DFT results

Calculations on a neutral titanium vacancy (Vac(Ti)) in InVTiC (space group P-3m1) (32-atom cell, from the pure elements) with PET-OMat-S (machine-learned potential) yield a defect formation energy of 4.56 eV.